Simulation summary

rSCAN predicts that cubic IrNiZnZr [F4̄3m] (in the MgZrIrNi lattice) (remark: doubtful) has an electron spin polarization in an energy window around EF of -15.79 % and a largest local spin magnetic moment μ_spin of 0.235 μ_B.
r2SCAN predicts that orthorhombic Cu₃Rh [Pmmm] (in the AuCu₃ lattice) has an electron spin polarization in an energy window around EF of -38.39 % and a largest local spin magnetic moment μ_spin of 0.629 μ_B.
vdW-DF-cx gives cubic MnNi₄Pd [F4̄3m] (remark: doubtful) an electron spin polarization in an energy window around EF of -23.70 %.
SCAN gives monoclinic ordered MoIn₀.₅Ga₀.₅O₃ [Pm] (remark: doubtful) an electron spin polarization in an energy window around EF of 30.13 %.
BEEF-vdW gives FeIr7 [Fm-3m] (at 20 GPa) (remark: not the ground state) an electron spin polarization in an energy window around EF of 21.81 % and a largest local spin magnetic moment μ_spin of 2.866 μ_B.
AM05 gives monoclinic FePt₈Ru₃ [C2/m] (remark: not the ground state) an electron spin polarization in an energy window around EF of 2.94 % and a largest local spin magnetic moment μ_spin of 3.040 μ_B.
r2SCAN predicts that rhombohedral MoNi₄ [R3̄m] has an electron spin polarization in an energy window around EF of -53.22 % and a largest local spin magnetic moment μ_spin of 0.792 μ_B.
r2SCAN predicts that tetragonal Co₂GaSc₃ [P4/mmm] (remark: doubtful) has an electron spin polarization in an energy window around EF of 25.55 %.
rVV10 predicts that trigonal ordered VTe₁.₇₅Se₀.₂₅ [P3m1] has an electron spin polarization in an energy window around EF of 44.50 %, a G_VRH of 15.55 GPa, a VRH Young's modulus of 40.60 GPa, a largest local spin magnetic moment μ_spin of 1.343 μ_B and a Voigt-Reuss-Hill Poisson ratio ν_VRH of 0.305.
rVV10 gives trigonal MoNbSeTe₃ [P3m1] an electron spin polarization in an energy window around EF of -14.30 %, a G_VRH of 21.59 GPa, a VRH Young's modulus of 54.64 GPa, an elastic modulus C11 of 108.6 GPa, an elastic modulus C12 of 30.08 GPa and an elastic modulus C13 of 15.29 GPa.
PBEsol gives tetragonal CoCu₂NPd [P4/mmm] (-1.5% isotropic strain within the (001) plane) an electron spin polarization in an energy window around EF of -63.72 %, a largest local spin magnetic moment μ_spin of 1.248 μ_B and an average in-plane stress (tensile positive) of -5.258 GPa.
r2SCAN gives cubic Fe₄MgZr [F4̄3m] an electron spin polarization in an energy window around EF of -65.26 % and a largest local spin magnetic moment μ_spin of 2.484 μ_B.
r2SCAN gives monoclinic ordered Y₂Zr₀.₅Ti₀.₅Zn₃ [C2/m] an electron spin polarization in an energy window around EF of 1.02 %.
r2SCAN predicts that cubic perovskite BaFeO₃ (+2.4% isotropic strain within the (111) plane) (remark: doubtful) has an electron spin polarization in an energy window around EF of 79.21 %.
rVV10 gives trigonal Nb₂ReS₈Zr [P3m1] (+1.6% biaxial strain parallel to (0001), zero out-of-plane strain) an electron spin polarization in an energy window around EF of -9.29 %, a largest local spin magnetic moment μ_spin of 0.362 μ_B, an elastic strain energy of 7.083 meV/atom and an average in-plane stress (tensile positive) of 3.374 GPa.
MS-PBEl predicts that trigonal Au₂CrO₂ [P3̄m1] has an electron spin polarization in an energy window around EF of 85.28 % and a largest local spin magnetic moment μ_spin of 2.679 μ_B.
PBEsol predicts that trigonal CrFe₂Ir₉ [P3̄m1] has an electron spin polarization in an energy window around EF of 15.10 %, a G_VRH of 207.9 GPa, a VRH Young's modulus of 491.8 GPa, a maximum zone-centre vibrational frequency of the computational cell of 234.3 cm-1, a largest local spin magnetic moment μ_spin of 2.383 μ_B and a Voigt-Reuss-Hill Poisson ratio ν_VRH of 0.182.
HSEsol gives rhombohedral Co₃CuW₂ [R3̄m] (in the Nb₂Co₃Cu lattice) an electron spin polarization in an energy window around EF of -35.36 % and a largest local spin magnetic moment μ_spin of 2.217 μ_B.
HSE06 gives Pt6AuMn [Fm-3m] (remark: not the ground state) an electron spin polarization in an energy window around EF of -7.62 % and a largest local spin magnetic moment μ_spin of 4.464 μ_B.
HSE06 predicts that cubic Ca₂NiPd [Fm3̄m] (in the Ca₂PtPd lattice) has an electron spin polarization in an energy window around EF of -33.22 %.
r2SCAN predicts that trigonal CCr₂N₂Ti [P3m1] has an electron spin polarization in an energy window around EF of -46.32 % and a largest local spin magnetic moment μ_spin of 0.333 μ_B.
optB88-vdW gives Tl2VF6 [Fm-3m] (+0.8% uniaxial strain along [111]) an electron spin polarization in an energy window around EF of 100 % and a largest local spin magnetic moment μ_spin of 0.954 μ_B.
MVS gives CoCu2In2 [P3m1] (at 16 GPa) (remark: doubtful) an electron spin polarization in an energy window around EF of -49.90 %.
LDA gives rhombohedral CaCuF₆ [R3̄] an electron spin polarization in an energy window around EF of 98.98 % and a largest local spin magnetic moment μ_spin of 0.466 μ_B.
HSE06 gives BaIr [R-3m] (at 6 GPa) (remark: doubtful) an electron spin polarization in an energy window around EF of -27.08 %.
LDA+U predicts that monoclinic GdO₄Sr [Cm] (in the SrLaO₄ lattice) has an electron spin polarization in an energy window around EF of 95.89 % and a largest local spin magnetic moment μ_spin of 6.859 μ_B.
MS2 predicts that tetragonal AgCo₃Ru₂ [P4/mmm] has an electron spin polarization in an energy window around EF of -17.10 % and a largest local spin magnetic moment μ_spin of 1.767 μ_B.
HISS predicts that Eu4AgAs [Cmmm] has an electron spin polarization in an energy window around EF of 28.59 % and a largest local spin magnetic moment μ_spin of 7.144 μ_B.
r2SCAN+rVV10 gives tetragonal CoCu₈IrNi₂ [I4/mmm] (remark: doubtful) an electron spin polarization in an energy window around EF of -21.09 %.
PBEsol gives tetragonal Mg₃RhSc₄ [P4/mmm] (remark: doubtful) an electron spin polarization in an energy window around EF of 4.25 %.
AM05 gives tetragonal Mn₄Pd₃Pt [P4/mmm] (remark: not the ground state; doubtful) an electron spin polarization in an energy window around EF of -40.85 %.
PBEsol predicts that tetragonal F₂Fe₂OPb₂S₂ [I4/mmm] (under an applied pressure of 4 GPa) (remark: doubtful: two programs disagree under PBEsol) has an electron spin polarization in an energy window around EF of -9.71 %.